Calculated properties

At the r2SCAN meta-GGA level, MgCdHg3Te5 in Cm shows a unit-cell edge length a of 8.030 Å, a length of lattice vector b of 13.91 Å and a c lattice constant of 19.04 Å.
At the r2SCAN meta-GGA level, copper on the cadmium site (Cu_{Cd}) in Mg2Cd2Se3Te in C2 (12.5% Cu doping) shows a unit-cell edge length a of 13.54 Å, a length of lattice vector b of 6.139 Å, a c lattice constant of 6.143 Å, an average distance from the dopant site to its 4 nearest neighbors of 2.491 Å and a per-atom volume change ΔV/V0 of -1.885 %.
At the HSE06 hybrid DFT level, HgZn3S3Te in P3m1 shows a unit-cell edge length a of 4.049 Å, a c lattice constant of 13.31 Å, a mass density of 5.453 g cm⁻³, a nearest-neighbor distance averaged over all atoms of 2.418 Å and a minimum atomic pair distance r_min of 2.329 Å.
At the GGA-PBEsol level, CaLaAgTe3 in P21/m shows a unit-cell edge length a of 8.848 Å, a length of lattice vector b of 4.327 Å, a c lattice constant of 9.686 Å, a mass density of 6.142 g cm⁻³, a nearest-neighbor distance averaged over all atoms of 2.974 Å and a lattice parameter β (conventional cell) of 102.5 deg.
At the r2SCAN meta-GGA level, calcium on the lutetium site (Ca_{Lu}) in LuScCu2O2Se2 in P4mm (1 of 4 replaced) shows a unit-cell edge length a of 3.768 Å, a c lattice constant of 8.778 Å, an average distance from the dopant site to its 4 nearest neighbors of 2.312 Å and a per-atom volume change ΔV/V0 of 2.003 %.
According to HSE06 hybrid DFT, germanium on the aluminum site (Ge_{Al}) in K3AlO3 in C2/m (1 of 4 replaced) has a unit-cell edge length a of 7.045 Å, a length of lattice vector b of 11.10 Å, a c lattice constant of 6.465 Å, an average distance from the dopant site to its 4 nearest neighbors of 1.880 Å and a per-atom volume change ΔV/V0 of 1.214 %.
At the r2SCAN meta-GGA level, Ti2AlSn in P4/mmm shows a unit-cell edge length a of 4.086 Å and a c lattice constant of 4.175 Å.
At the GGA-PBEsol level, MnNiP in P-62m shows a unit-cell edge length a of 5.779 Å and a c lattice constant of 3.401 Å.
According to r2SCAN meta-GGA, sulfur on the carbon site (S_{C}) in rock-salt tantalum monocarbide in Fm-3m (1 of 27 replaced) has a unit-cell edge length a of 4.487 Å, an average distance from the dopant site to its 6 nearest neighbors of 2.454 Å and a per-atom volume change ΔV/V0 of 1.691 %.
According to r2SCAN meta-GGA, Ni6AuZn5 in P2/m has a unit-cell edge length a of 4.230 Å, a length of lattice vector b of 5.458 Å and a c lattice constant of 6.321 Å.
According to r2SCAN meta-GGA, iodine on the selenium site (I_{Se}) in chalcopyrite silver gallium diselenide (1 of 16 replaced) has a unit-cell edge length a of 6.045 Å, a c lattice constant of 11.24 Å, an average distance from the dopant site to its 4 nearest neighbors of 2.896 Å and a per-atom volume change ΔV/V0 of 3.163 %.
At the r2SCAN meta-GGA level, Nb substituting for Ti (site 1 of 8) in Ti2Ta in P21/m (1 in 32) shows a unit-cell edge length a of 8.587 Å, a length of lattice vector b of 4.472 Å, a c lattice constant of 11.58 Å, an average distance from the dopant site to its 14 nearest neighbors of 3.038 Å and a per-atom volume change ΔV/V0 of 0.047 %.
According to r2SCAN+rVV10, WTiMo2Se8 in Imm2 has a unit-cell edge length a of 3.333 Å, a length of lattice vector b of 25.92 Å and a c lattice constant of 5.820 Å.
At the GGA-PBEsol level, fluorine on the oxygen site (F_{O}) (site 3 of 3) in gadolinium digermanate in C2/m (1 of 21 replaced) shows a unit-cell edge length a of 7.129 Å, a length of lattice vector b of 9.218 Å, a c lattice constant of 4.986 Å, a mean nearest-neighbor distance dNN of the dopant site of 1.955 Å and a per-atom volume change ΔV/V0 of 1.117 %.
At the HSE06 hybrid DFT level, Al substituting for Cd in Cs2CdI4 in P21/m (1 in 4) shows a unit-cell edge length a of 8.265 Å, a length of lattice vector b of 8.507 Å, a c lattice constant of 11.14 Å, an average distance from the dopant site to its 4 nearest neighbors of 2.759 Å and a per-atom volume change ΔV/V0 of -0.649 %.
At the r2SCAN meta-GGA level, Lu2NBi in P4/nmm shows a unit-cell edge length a of 4.436 Å, a c lattice constant of 8.894 Å, a mass density of 10.87 g cm⁻³, a nearest-neighbor distance averaged over all atoms of 2.449 Å and a nearest-neighbor distance averaged over Lu atoms of 2.243 Å.